Calculated properties

formula	space group	functional	result
monoclinic Ni5O6	C2/m, #12	r²SCAN+U	n(Ni 3d) per atom summed over filled states 8.2; Ni 3d-band center vs. VBM (occupied states) -3.30 eV; n(O 2p) per atom summed over filled states 5.1; O 2p-band center vs. VBM (occupied states) -3.67 eV
BaSb2As	C2/m	r²SCAN+rVV10	intraband plasma frequency 1.78 eV; square root of the mean-square Fermi velocity 5.29 ×10⁵ m/s; electrical resistivity times electron MFP 86.1 ×10⁻¹⁶ Ω m²; min. plasma freq. 0.97 eV; largest principal plasma frequency 2.48 eV; ρλ along the most favorable axis 46.8 ×10⁻¹⁶ Ω m²